Q: What does PBEsol+D3 give for cubic perovskite BaGeO3 (space group Pm-3m) (started as C2/m) (remark: doubtful: it includes the strain energy of another functional's geometry)?
A: The energy relative to the Pm-3m phase is 0.05 meV atom⁻¹.